Simulation summary

PET-OMat-S (machine-learned potential) predicts that B4NP2Sb (P3m1) has an elastic constant C11 of -952.0 GPa, an elastic constant C12 of 1288 GPa, an elastic constant C13 of 60.31 GPa, an elastic constant C33 of 394.9 GPa and an elastic constant C44 of -89.80 GPa.